We ran r²SCAN on Ti3VO8 [C222, #21] and found that its density is 3.947 g/cm³, its mean distance to the nearest neighbour is 1.925 Å, its lattice constant a is 5.371 Å, its lattice constant b is 9.414 Å, its lattice constant c is 5.368 Å and its mean distance from Ti to its 6 nearest neighbours is 1.952 Å. We ran HSE on the Ba4AgGe (001) surface [C2/c, #15] (12.3 Å thin film) and found that its density of states within about 0.2 eV of the Fermi level is 0.827 states/eV per atom. When a neutral Te-on-S antisite (site 2 of 2) in Zn4S3Te [P-4m2] (32-atom cell) is calculated with GGA-PBEsol, the mean outward shift of the defect site's first shell of neighbours is 0.207 Å and the largest shift of a host atom is 0.210 Å. We ran r²SCAN on substitutional potassium on the rubidium site in RbCaH2F [P4/mmm, #123] (1 in every 6 substituted) and found that its lattice constant a is 4.480 Å, its lattice constant c is 4.472 Å, its mean distance from the doped site to its 12 nearest neighbours is 3.149 Å and its change in volume per atom is -0.589 %. We ran PBEsol+U on substitutional cadmium on the cobalt site in double perovskite Ba2CoReO6 (1 in every 4 substituted) (remark: not the ground state) and found that its net spin moment of the cell is 7 μB and its largest spin moment on one atom is 2.277 μB. We ran HSE on substitutional antimony on the sulfur site (next to 2 Ba, 3 K and 1 Th) in K2BaThS4 [P2/m, #10] (1 in every 16 substituted) and found that its computed gap between filled and empty levels is 1.018 eV, its net spin moment of the cell is 1 μB and its largest spin moment on one atom is 0.493 μB. When substitutional strontium on the tantalum site (site 3 of 3) in tantalum diselenide [P-6m2, #187] (1 in every 16 substituted) is calculated with r2SCAN+D3(BJ), the density of states within about 0.4 eV of the Fermi level is 0.586 states/eV per atom. We ran GGA-PBEsol on Mg2SiGeO6 [Cm] (remark: doubtful) and found that its mean electronic relative permittivity is 3.685 and its long-wavelength refractive index (mean over directions) is 1.920. We ran WC on substitutional zinc on the rhodium site (12-fold site) in Rh2Al5 [P63/mmc, #194] (1 in every 8 substituted) (remark: doubtful: it includes the strain energy of another functional's geometry) and found that its substitution energy is 3.19 eV. When Ga4NP2As [Cm, #8] is calculated with HSE, the computed widest gap near the Fermi level is 0.405 eV and the computed gap between filled and empty levels is 0.405 eV. We ran r²SCAN on the CaGa4 (010) surface [C2/m, #12] (9.1 Å thin film) and found that its density of states within about 0.2 eV of the Fermi level is 0.341 states/eV per atom. We ran r²SCAN on Ti5NbCN5 [P3m1] and found that its lattice constant a is 3.017 Å and its lattice constant c is 14.91 Å. When the (110) surface of Y3PdAg2 [P4/mmm] (10.0 Å film) is calculated with HSE, the density of states within about 0.2 eV of the Fermi level is 0.671 states/eV per atom. We ran r²SCAN on the (11-20) surface of Y2LuScO6 [P-6m2] (5.4 Å film) and found that its computed band gap is 2.96 eV. We ran MACE-MPA-0 (machine-learned potential) on substitutional antimony on the sulfur site (site 2 of 2) in CsScS2 [R3m, #160] (1 in every 14 substituted) and found that its substitution energy is 3.30 eV. We ran r²SCAN on the (11-20) surface of Pb2Cd2SnSe5 [R-3m] (6.3 Å film) and found that its surface energy is 0.44 J/m2.